Computed values

[r2SCAN] Ba6IrAu intermetallic (C2/m, no. 12): D_calc = 4.87 g/cc, formation energy ΔEcp relative to the most competing phases = -2 meV atom⁻¹, crystal binding energy relative to isolated atoms = 3.19 eV/atom, D(EF) = 0.80 per eV per atom
[r2SCAN+rVV10] double perovskite Ba2CaTeO6: D_calc = 6.08 g/cc, formation energy ΔEcp relative to the most competing phases = -99 meV atom⁻¹, crystal binding energy relative to isolated atoms = 5.34 eV/atom [experiment: density = 6.04 g/cm³ (perovskite-type, X-ray density)]
[r2SCAN+rVV10] K2(BF4)F2 (Cm): D_calc = 2.67 g/cc, formation energy ΔEcp relative to the most competing phases = 41 meV atom⁻¹, crystal binding energy relative to isolated atoms = 4.34 eV/atom
[r2SCAN] La3SbSe2 (Immm): D_calc = 6.26 g/cc, formation energy ΔEcp relative to the most competing phases = 8 meV atom⁻¹, crystal binding energy relative to isolated atoms = 5.25 eV/atom, D(EF) = 0.50 per eV per atom
[r2SCAN] lead titanium oxide PbTiO4 (I4_1md, no. 109): D_calc = 7.27 g/cc, formation energy ΔEcp relative to the most competing phases = 75 meV atom⁻¹, crystal binding energy relative to isolated atoms = 5.21 eV/atom
[r2SCAN] Er2FeGa8 intermetallic (P4/mmm, no. 123): D_calc = 8.13 g/cc, formation energy ΔEcp relative to the most competing phases = 9 meV atom⁻¹, D(EF) = 0.32 per eV per atom
[r2SCAN] NbIn31P32 (P-43m): D_calc = 4.69 g/cc, formation energy ΔEcp relative to the most competing phases = 37 meV atom⁻¹, crystal binding energy relative to isolated atoms = 3.32 eV/atom
[r2SCAN+U+rVV10] Ni5ZrO4(BO3)2 (Pmc2_1, no. 26): D_calc = 5.32 g/cc, formation energy ΔEcp relative to the most competing phases = 58 meV atom⁻¹
[r2SCAN+rVV10] lead tin sulfide Pb3SnS4 (Pm-3m, no. 221): D_calc = 7.00 g/cc, formation energy ΔEcp relative to the most competing phases = 29 meV atom⁻¹, crystal binding energy relative to isolated atoms = 3.74 eV/atom, D(EF) = 0.01 per eV per atom
[r2SCAN] Ir2BeSi (Fm-3m): D_calc = 14.80 g/cc, crystal binding energy relative to isolated atoms = 6.36 eV/atom, D(EF) = 0.267 per eV per atom
[r2SCAN] zirconium palladium silicide Zr3Pd15Si2 (P4/mmm, no. 123): D_calc = 9.94 g/cc, formation energy ΔEcp relative to the most competing phases = 67 meV atom⁻¹, crystal binding energy relative to isolated atoms = 5.08 eV/atom, D(EF) = 0.29 per eV per atom
[r2SCAN] CaPb16Zn3Ti4Nb8O48 (Cm, no. 8): D_calc = 7.82 g/cc, formation energy ΔEcp relative to the most competing phases = 40 meV atom⁻¹, crystal binding energy relative to isolated atoms = 5.46 eV/atom